Calculated properties

gas-phase dissociative electron attachment e⁻ + GaCl(NMe2) → Ga(NMe2) + Cl⁻; PBE0-D3(BJ)//ωB97X-D3(BJ) (remark: not checked against measurements); thermochemical threshold energy at 0 K -0.98 eV
gas-phase dissociative electron attachment e⁻ + SiH(OEt) → Si(OEt) + H⁻; PBE0-D3(BJ)//ωB97X-D3(BJ) (remark: not checked against measurements); thermochemical threshold energy at 0 K 2.43 eV
SiBr$_3$SiBr$_2$⁻ + Br dissociation channel of electron attachment to an isolated Si$_2$Br$_6$ molecule, parent molecule: hexabromodisilane; B2GP-PLYP-D3(BJ)//ωB97X-D3(BJ) (remark: not checked against measurements); thermochemical threshold energy at 0 K 0.48 eV
gas-phase dissociative ionization e⁻ + MoCp(OH)2 → MoCp(OH)⁺ + OH + 2 e⁻; B2GP-PLYP-D3(BJ)//ωB97X-D3(BJ) (remark: not checked against measurements; a ground state's spin is unsure); thermochemical threshold energy at 0 K 9.79 eV